compound; space group; theory; result
orthorhombic Al2Se3 (aluminium selenide); Imm2, orthorhombic; r2SCAN+rVV10; "electron DOS effective mass 0.42 m_e; effective DOS N_c (T = 300 K) 6.9e+18 cm⁻³; energy offset of the second conduction band from the first 0.86 eV; hole mass 0.90 m_e; density of states effective mass of holes 1.5 m_e; N_v at room temperature 4.6e+19 cm⁻³"
orthorhombic Cs1 K1 S3; Cmc2_1, orthorhombic; r2SCAN+rVV10; "electron DOS effective mass 1.0 m_e; effective DOS N_c (T = 300 K) 2.7e+19 cm⁻³; energy offset of the second conduction band from the first 0.89 eV; hole mass 5.1 m_e; density of states effective mass of holes 6.8 m_e; N_v at room temperature 4.5e+20 cm⁻³"
tetragonal Ba1 Cu2 Eu1 F2 Se2; P4mm, tetragonal; r²SCAN; "electron DOS effective mass 0.20 m_e; effective DOS N_c (T = 300 K) 2.3e+18 cm⁻³; energy distance to the next-lowest conduction band with the same spin orientation 0.11 eV; ΔE from CBM to opposite-spin CBM 0.20 eV; density of states effective mass of holes 26 m_e; N_v at room temperature 3.3e+21 cm⁻³"
trigonal K3 La1 O6 Sb2; P-3m1, trigonal; r²SCAN; "electron DOS effective mass 1.6 m_e; effective DOS N_c (T = 300 K) 5e+19 cm⁻³; energy offset of the second conduction band from the first 0.93 eV; hole mass 2.2 m_e; density of states effective mass of holes 2.3 m_e; N_v at room temperature 8.8e+19 cm⁻³"
MnTiF6; Fm-3m; r2SCAN+U; "electron DOS effective mass 26 m_e; effective DOS N_c (T = 300 K) 3.3e+21 cm⁻³; energy distance to the next-lowest conduction band with the same spin orientation 0.00 eV; hole mass 21 m_e; density of states effective mass of holes 22 m_e; N_v at room temperature 2.6e+21 cm⁻³"
monoclinic Ge2 Mg1 Mn1 O6; C2/c, monoclinic; r2SCAN+U; "electron DOS effective mass 0.37 m_e; effective DOS N_c (T = 300 K) 5.6e+18 cm⁻³; energy distance to the next-lowest conduction band with the same spin orientation 2.02 eV; hole mass 12 m_e; density of states effective mass of holes 12 m_e; N_v at room temperature 1e+21 cm⁻³"
monoclinic Cs2 Nd2 Pa1 S6; C2/m, monoclinic; r2SCAN+rVV10; "electron DOS effective mass 0.85 m_e; effective DOS N_c (T = 300 K) 2e+19 cm⁻³; energy distance to the next-lowest conduction band with the same spin orientation 0.10 eV; ΔE from CBM to opposite-spin CBM 0.08 eV; hole mass 30 m_e; density of states effective mass of holes 8.6 m_e"
orthorhombic As6 Ca5 Si2; Pbam, orthorhombic; r²SCAN; "electron DOS effective mass 0.19 m_e; effective DOS N_c (T = 300 K) 2.1e+18 cm⁻³; energy offset of the second conduction band from the first 0.38 eV; hole mass 0.48 m_e; density of states effective mass of holes 2.0 m_e; N_v at room temperature 7.1e+19 cm⁻³"
trigonal Cs2 F6 Np1; P-3m1, trigonal; r²SCAN; "electron DOS effective mass 33 m_e; effective DOS N_c (T = 300 K) 4.7e+21 cm⁻³; energy distance to the next-lowest conduction band with the same spin orientation 0.21 eV; density of states effective mass of holes 34 m_e; N_v at room temperature 5.1e+21 cm⁻³; energy offset ΔE to the next same-spin valence band 0.06 eV"
trigonal Na1 O4 Rb1 S1; P31c, trigonal; r²SCAN; "electron DOS effective mass 0.57 m_e; effective DOS N_c (T = 300 K) 1.1e+19 cm⁻³; energy offset of the second conduction band from the first 1.26 eV; hole mass 11 m_e; density of states effective mass of holes 15 m_e; N_v at room temperature 1.4e+21 cm⁻³"
SrNiF4; Cmcm; r2SCAN+U; "electron DOS effective mass 10 m_e; effective DOS N_c (T = 300 K) 8.4e+20 cm⁻³; energy distance to the next-lowest conduction band with the same spin orientation 0.00 eV; density of states effective mass of holes 40 m_e; N_v at room temperature 6.3e+21 cm⁻³; energy offset ΔE to the next same-spin valence band 0.00 eV"
trigonal Ce1 Cs2 Sc1 Se4; P-3m1, trigonal; r2SCAN+rVV10; "electron DOS effective mass 1.2 m_e; effective DOS N_c (T = 300 K) 3.2e+19 cm⁻³; energy distance to the next-lowest conduction band with the same spin orientation 0.19 eV; ΔE from CBM to opposite-spin CBM 0.04 eV; hole mass 28 m_e; density of states effective mass of holes 11 m_e"